Simulation summary

Within r²SCAN ΔSCF, the germanium–hydrogen complex (Ge_Ga–H_i) in monoclinic Ga2O3 (charge 0, on the Ga site with 4 O at 1.84 to 1.87 Å, atom: Ge with 1 H at 1.57 Å and 4 O at 1.82 to 1.87 Å, part of the defect) (remark: such values missed their lab check) is found to have a ΔE_B(Ge 2p) relative to Ge_Ga (q = +1) of -1.22 eV, an initial-state term of ΔE_B(Ge 2p) (reference: Ge on the Ga site, defect charge +1) of -1.04 eV and a final-state relaxation contribution to the Ge 2p BE shift (reference: Ge on the Ga sublattice at charge +1) of -0.18 eV.
A Ge atom (bonded to 1 N at 1.92 Å and 3 Ge at 2.49 to 2.57 Å; bonded to the added N; 1.8 Å into the Ge from the interface) at a Ge dangling bond (backed by three Ge) with N in place of the Ge (charge -2; 1.2 Å into the Ge from the interface) in a stack of (001)Ge/Al2O3 structure was studied in HSE06 ΔSCF (remark: atoms' shifts narrowly missed their lab check; one small model of the interface), where its change in the same atom's Ge 2p binding energy on introducing the defect equals -0.45 eV.
A Ge atom (bonded to 2 Si at 2.45 to 2.46 Å and 1 Ge at 2.53 Å; 0.0 Å from the defect's centre; 0.7 Å into the Si0.5Ge0.5 from the interface) at a Ge dangling bond (backed by two Si and one Ge) (charge -1; 0.7 Å into the Si0.5Ge0.5 from the interface) in a stack of SiO2 on fully relaxed (001) Si0.5Ge0.5 was studied in PBEsol ΔSCF on HSE06 geometries (remark: atoms' shifts narrowly missed their lab check; one small model of the interface; the alloy is an ordered stand-in), where its Ge 2p core-level shift relative to the mean binding energy inside defect-free Si0.5Ge0.5 equals -1.03 eV, its ΔE_init(Ge 2p) relative to the mean binding energy inside defect-free Si0.5Ge0.5 equals -1.19 eV and its contribution of final-state effects to the germanium 2p XPS peak shift from the mean position inside the Si0.5Ge0.5 without the defect equals 0.16 eV.
Within r²SCAN ΔSCF on HSE06 geometries, a Ge atom (bonded to 2 Si at 2.42 Å and 1 Ge at 2.52 Å; 2.1 Å from the defect's centre; 0.8 Å into the Si0.5Ge0.5 from the interface) at a Ge vacancy (charge -1; spin moment 1 μB; 2.1 Å into the Si0.5Ge0.5 from the interface) in a stack of pseudomorphic Si0.5Ge0.5 on Si(001) (remark: atoms' shifts narrowly missed their lab check; one small model of the interface; the mean of any spin-split line) is found to have a change in the same atom's Ge 2p binding energy on introducing the defect of -0.84 eV.